DFT results

With r2SCAN+U+rVV10, we obtain for VCs2Br6 (I4/mmm, No. 139) (remark: the magnetic order is undecided) a net magnetic moment μ of 0.11 Bohr magnetons per atom.
Calculations on GaLi2NaP2 (P-4m2, No. 115) with r2SCAN+rVV10 yield a net magnetic moment μ of 0.00 Bohr magnetons per atom.
With r2SCAN+rVV10, we obtain for InAg3Tl2Te4 (P-3m1, No. 164) a net magnetic moment μ of 0.00 Bohr magnetons per atom.
Calculations on In2PdSr (Cmcm, No. 63) with GGA-PBE yield a net magnetic moment μ of 0.00 Bohr magnetons per atom.
With r2SCAN+rVV10, we obtain for ditellurium bromide (Imm2, No. 44) a net magnetic moment μ of 0.00 Bohr magnetons per atom.
With r²SCAN, we obtain for Sn3In2NbTh3 (Cmcm, No. 63) a net magnetic moment μ of 0.00 Bohr magnetons per atom.
With r²SCAN, we obtain for Fe6N5 (R-3m) a net magnetic moment μ of 0.00 Bohr magnetons per atom.
Calculations on LiMn5O10 (Cm) with r2SCAN+U yield a net magnetic moment μ of 1.00 Bohr magnetons per atom.